Calculated properties

antiparallel bilayer of GaSe-type AlS on GaS with its upper layer shifted 7/12 of the cell's long diagonal from AbbA AccA stacking, sites lettered from the bottom, anions in capitals, strained to a common lattice, AbbA BaaB is at 1/3 by r2SCAN+rVV10 (remark: not checked against measurements) => stacking energy relative to AbbA BaaB 9.91 meV per unit cell, distance from the top atomic plane of the lower layer to the bottom atomic plane of the upper layer 3.294 angstrom, potential step (top vacuum minus bottom vacuum) 32.6 mV
bilayer of GaSe-type In2SeTe (Te-In-In-Se from the bottom) on GaSe-type In2SeTe (Se-In-In-Te from the bottom) midway between AbbA BaaB and AbbA CbbC stacking, sites lettered from the bottom, anions in capitals by HSE06-D3(BJ) on r2SCAN+rVV10 geometries (remark: not checked against measurements; sensitive to the layer spacing, which this method didn't relax) => stacking energy relative to AbbA BaaB 34.51 meV per unit cell